Computed values

TiTe3 in P2_1/m, monoclinic; rev-vdW-DF2; density of states within about 0.2 eV of the Fermi level: 0.399 states/eV per atom
Co5Ag3 in Pmm2, orthorhombic; OFR2; density of states within about 0.2 eV of the Fermi level: 0.875 states/eV per atom; spin polarisation near the Fermi level: -65.85 %; largest spin moment on one atom: 1.884 μB
RuGaCl6 in R-3, rhombohedral, under biaxial strain of +3% in the (0001) plane, other dimensions fixed; DFT-PBEsol; density of states within about 0.2 eV of the Fermi level: 0.541 states/eV per atom; spin polarisation near the Fermi level: -66.48 %; largest spin moment on one atom: 0.645 μB; energy relative to the unstrained cell: 8.500 meV/atom; mean in-plane stress, positive in tension: 2.047 GPa
Rh4CuAl5 in P4/mmm, tetragonal, -2.4% equibiaxial strain in (001); WC (remark: doubtful); density of states within about 0.2 eV of the Fermi level: 0.254 states/eV per atom
Hf3Ir2PdZnIn2 in Amm2, orthorhombic; DFT (LDA); density of states within about 0.2 eV of the Fermi level: 0.580 states/eV per atom
Hf2ZrS4Te2 in P3m1, trigonal; vdW-DF-C09; density of states within about 0.2 eV of the Fermi level: 0.247 states/eV per atom
PdSe2 in Pnnm, orthorhombic; r2SCAN+D3(BJ); density of states within about 0.2 eV of the Fermi level: 0.541 states/eV per atom
HfPt2 in I4/mmm; LAK; density of states within about 0.2 eV of the Fermi level: 0.447 states/eV per atom; mean Fermi velocity: 4.780 10⁵ m/s